Calculated properties

compound & space group & system & functional & remark & net magnetic moment μ [Bohr magnetons per atom] & experimental value \\
\hline
Ni7Zn3 & C2/m & (010) surface, 5.4 Å film & HSE06 & doubtful: the cells may be in different spin or electronic states, so their differences needn't come from the stated change & 0.61 & - \\
Co2 Pt1 Rh1 & No. 119 & - & PBEsol & - & 1.10 & - \\
Pb2RuBiO6 & - & (001) film, about 8 Å thick (on the ordered crystal's own axes), with Sn for the outermost Pb & HISS & - & 0.30 & - \\
Co2 In3 & No. 164 & (0001) face, 10.5 Å film & r²SCAN & - & 0.46 & - \\
Co3 Fe2 Ga1 & No. 164 & - & r²SCAN & - & 1.67 & - \\
Fe4 Pt1 & No. 87 & (110) face, 4.6 Å film & r²SCAN & - & 2.64 & - \\
Cu2 Ti1 & No. 194 & (10$\bar{1}$0) face, 8.3 Å film & r²SCAN & - & 0.54 & - \\
Al4 Np1 & No. 74 & - & PBEsol+D3(BJ) & not the ground state & 0.82 & - \\
Co2 Fe1 Ge1 Si1 & No. 51 & - & AM05+SOC & - & 0.46 & - \\
Cr1 Fe3 Ir4 & No. 139 & (100) face, 7.5 Å film & r²SCAN & doubtful: the cells may be in different spin or electronic states, so their differences needn't come from the stated change & 1.33 & - \\
Br6 Cr1 Mg1 Rb1 & No. 149 & (11$\bar{2}$0) face, 10.0 Å film & HISS & - & 0.33 & - \\
Fe1 O3 Sr2 & No. 71 & (001) face, 12.4 Å film & r2SCAN+rVV10 & - & 0.63 & - \\
Co5 Cu1 Ga4 & No. 123 & (110) face, 6.0 Å film & PBEsol & - & 0.30 & - \\
DySBr & Pmmn & sheet, 1 layer & HSE06+D3(BJ) & - & 1.67 & - \\
Co4 Hf5 Pd1 & No. 123 & (101) face, 9.2 Å film & r2SCAN+rVV10 & - & 0.48 & - \\
Co5 Fe4 & No. 139 & (110) face, 11.9 Å film & LDA & - & 2.15 & - \\
Fe3 Pd5 & No. 123 & (110) face, 3.8 Å film & HSEsol & - & 1.52 & - \\
Co3 O6 Rb1 & - & thin film exposing the (010) face, about 13 Å thick (on the ordered crystal's own axes) & N12 & - & 0.33 & - \\
In1 Mn1 Sn1 & No. 127 & - & PBEsol & - & 0.73 & - \\
Cu1 Np1 O1 P1 & No. 129 & (100) face, 7.4 Å film & optPBE-vdW & - & 0.77 & - \\
Rb2NaRuF6 & Fm-3m & (110) surface, 6.0 Å film & PBEsol & - & 0.10 & - \\
Fe2 Ge1 O5 & No. 63 & (001) face, 9.4 Å film & HSE06 & - & 1.00 & - \\
Ag1 Ti1 Zr1 & - & thin film exposing the (101) face, about 10 Å thick, with Li for the outermost Ag & HSE06 & - & 0.18 & - \\
Ga2 Mn2 Sn1 & No. 164 & - & vdW-DF-C09 & - & 0.85 & - \\
Al1 Co1 Cu2 & No. 160 & (11$\bar{2}$0) face, 3.9 Å film & HSE06 & - & 0.47 & - \\
MgMnRhPt & F-43m & (110) surface, 4.3 Å film & LDA & - & 0.97 & - \\
Al1 Co1 Fe2 & No. 216 & (110) face, 9.9 Å film & PBEsol & - & 1.34 & - \\
Ni3Fe & P4/mmm & - & optB86b-vdW & - & 1.09 & Ni3Fe (Cu3Au type, Pm-3m): saturation moment per atom = 1.2 μB (ordered, approximate) \\
Co1 Mn2 Sb1 & No. 216 & (110) face, 4.2 Å film & HSE06 & - & 2.48 & - \\
NaTbS2 & R-3m & - & HISS & - & 1.50 & - \\
DyRuAsO & P4/nmm & (100) surface, 4.0 Å film & SOGGA & - & 1.25 & - \\
CrPdPt2 & P4/mmm & - & r2SCAN-L & - & 0.69 & - \\